Calculated properties

* YLu<sub>3</sub>B<sub>4</sub> (Cm, #8): PET-OMAD-S (machine-learned potential) enthalpy of formation -0.38 eV/atom
* W<sub>2</sub>CuAl (Pmmm, #47), lattice parameters set to Ti<sub>2</sub>CuAl values: HSE12 theoretical bandgap 0.00 eV
* LuSbSe (I4/mmm): CAM-B3LYP+SOC V/N 24.8 Å³/atom
* CdGaAsSe (R3m, #160): LDA V/N 24.5 Å³/atom
* Ag<sub>2</sub>InBS<sub>4</sub> (I-4, #82), biaxial ε<sub>∥</sub> = +2%, (001) plane: QSGW theoretical minimum direct band gap 2.861 eV
* Zn<sub>2</sub>Hg<sub>2</sub>SSe<sub>2</sub>Te (Pmm2, #25): TASK effective mass of electrons 0.10 m_0
* Cd<sub>3</sub>ZnSe<sub>4</sub> (Amm2, #38): HSE theoretical minimum direct band gap 1.564 eV
* 3R delafossite YCuO<sub>2</sub>: r²SCAN average high-frequency dielectric constant 4.633, zero-frequency electronic refractive index (directional average) 2.152, extraordinary minus ordinary refractive index -0.157